Simulation summary

1. wurtzite GaN, P-F pair (P(N)–Fᵢ), charge -1, atom: P with 4 Ga at 2.15 to 2.25 Å and 1 F at 2.37 Å, part of the defect: r2SCAN meta-GGA ground-state Bader charge of P -0.97 e
2. H₂ on am-SiO₂ with a surface Si-CH₃ concentration of 4.1×10¹⁴ cm⁻², associative (non-dissociative) adsorption at 0.69 nm⁻²: r2SCAN+rVV10 (remark: one small patch, and a learned potential made the glass) closest-contact distance between adsorbate H and surface O atoms not bonded to each other 2.59 Å, largest change in d(H–H) from the free to the adsorbed molecule 0.003 Å
3. low-density amorphous InGaZnO₄ (5.24 g/cm³), O atom (bonded to 2 Ga and 1 Zn; 2.50 Å from the defect) at an O vacancy holding one H (charge -1; as H on metal; the missing O was bonded to 1 In, 2 Ga and 1 Zn; nearest metals Zn at 1.6 Å, In at 2.0 Å, Ga at 2.3 Å, In at 3.2 Å and Ga at 3.4 Å): HSE06 on r2SCAN geometries (remark: such values missed their lab check; a learned potential made the glass; it may ionize in a larger cell; metals trap two of the electrons, and in HSE06 such forms are almost never as stable as charge +1) ¹⁷O C_Q 6.15 MHz
4. vapor-phase conversion of In(CH₃)₃ and AlH₃ into InH(CH₃)₂ and AlH₂(CH₃) by exchange of ligands: PW6B95-D3(BJ)//ωB97X-D3(BJ) (remark: not checked against measurements) molar reaction enthalpy ΔrH at T = 298 K -25.1 kJ/mol
5. H₂ adsorbate on a fluorinated m-HfO₂(1̄11) slab, 18.3 F atoms/nm², associative (non-dissociative) adsorption at 0.76 nm⁻²: ωB97M-V//r2SCAN+rVV10 (remark: not checked against measurements; the surface is metastable, as it has a lower form) E_slab+ads − E_slab − E_ads,free -0.12 eV
6. amorphous indium gallium zinc oxide with an atomic ratio of In:Ga:Zn = 1:2:1, Ga atom (bonded to 5 O; 2.45 Å from the defect) at interstitial H (charge -1; as a hydroxyl; nearest metals Zn at 2.3 Å, Ga at 2.4 Å, Zn at 2.9 Å, In at 2.9 Å and Ga at 3.0 Å): HSE06 on r2SCAN geometries (remark: such values missed their lab check; a learned potential made the glass; metals trap two of the electrons, and in HSE06 such forms are almost never as stable as charge +1; includes a lasting rearrangement of the glass) gallium-71 quadrupolar coupling C_Q -14.0 MHz
7. bare Ru(0001) surface, ordered monolayer of the alkyne C8H6 (R-C≡CH → RCC* + ½ H2, R = phenyl), molecular coverage 3.17 nm⁻², 1 per periodic cell: r2SCAN+rVV10 on rev-vdW-DF2 geometries (remark: not checked against measurements) reaction energy per molecule relative to the uncoated surface and gas-phase molecules (negative = favorable) -3.13 eV, work function of the surface without the monolayer 5.17 eV
8. interstitial O₂ molecule in 2:3:1 amorphous In-Ga-Zn oxide (ratio In:Ga:Zn): r2SCAN meta-GGA (remark: a learned potential made the glass; not checked against measurements, and a related check on crystals missed) standard deviation over sites beside voids of the effective correlation energy U 0.34 eV
9. In2O3 (Ia-3) with Si on 3.12% of the In sites (9.5×10²⁰ cm⁻³), periodic array of neutral dopants, site beside 6 O, at the undoped r2SCAN lattice, site symmetry -3, no spin-orbit coupling: HSE06 on r2SCAN geometries (remark: not checked against measurements) calculated host bandgap before doping 2.587 eV
10. gaseous Fe(nacnac)3, nacnac: N,N'-dimethyl-2,4-pentanediiminato: r2SCAN-D4//PBE0-D3(BJ) (remark: a ground state's spin is unsure) energy of the sextet relative to the doublet 34.7 kJ/mol, energy of the quartet relative to the doublet 53.7 kJ/mol
11. Al(N(CH₃)₂)I* → AlI* + N(CH₃)₂* on the Al-terminated Al₃Ta(110) surface: optB88-vdW//rev-vdW-DF2 (remark: the same calculation in rev-vdW-DF2 missed its lab check) activation energy from the adsorbed reactant 1.12 eV
12. bare Si(100), with buckled dimers (p(2×2)), I atom (bonded to Si of the surface) of reacted HI (split into I (on Si) and H (on Si)), coverage 0.85 per nm²: HSE06 ΔSCF on r2SCAN+rVV10 geometries (remark: not checked against measurements; other products may be lower) I 3d5/2 core-level shift with respect to H-bound I in gaseous HI -3.04 eV